{"formula": "PbWO4", "sg": "I41/amd", "xc": "LDA", "remark": "doubtful: it includes the strain energy of another functional's geometry", "formation energy [eV per atom]": -2.1, "lab value": "PbWO4 (I41/a): formation enthalpy = -1122 kJ/mol, or -1.938 eV/atom (298 K)"}
{"formula": "HfZr", "sg": "P-6m2", "xc": "LDA", "remark": "without LO-TO splitting", "highest zone-center phonon [cm⁻¹]": 142}
{"formula": "TiN", "sg": "Fm-3m", "case": "on the lattice of HfN", "xc": "r²SCAN+rVV10", "density of states within about 0.2 eV of the Fermi level [states/eV per atom]": 0.538, "mean Fermi velocity [10⁵ m/s]": 5.885}
{"formula": "Ag₅InAsO₆", "sg": "P312, No. 149", "case": "(0001) in-plane biaxial strain of +1%", "xc": "SevenNet-0 (machine-learned potential)", "volume [Å³ per atom]": 14}
{"formula": "La", "sg": "Im-3m", "xc": "PBEsol", "density [g/cm³]": 6.603, "mean distance to the nearest neighbour [Å]": 3.567, "lattice constant a [Å]": 4.119, "shortest distance from La to another atom [Å]": 3.567, "lab value": "density = 5970 kg/m³, or 5.97 g/cm³ (γ, bcc, high-temperature phase, stable above 868 C), a = 4.26 Å (γ, bcc, above 865 C)"}
{"formula": "Al₂Co", "sg": "P3̄m1, No. 164", "xc": "RPBE", "density of states within about 0.2 eV of the Fermi level [states/eV per atom]": 0.414, "mean Fermi velocity [10⁵ m/s]": 5.244, "elastic constant C11 [GPa]": 281.7, "elastic constant C12 [GPa]": 111.9, "elastic constant C13 [GPa]": 40.59, "elastic constant C33 [GPa]": 251.8}
{"formula": "Ga3AlPAs3", "sg": "Amm2", "case": "-1.6% uniaxial strain along [010]", "xc": "LDA", "volume [Å³ per atom]": 21}
{"formula": "GaSbSe₃", "case": "two-dimensional crystal", "xc": "AM05", "work function [eV]": 5.2}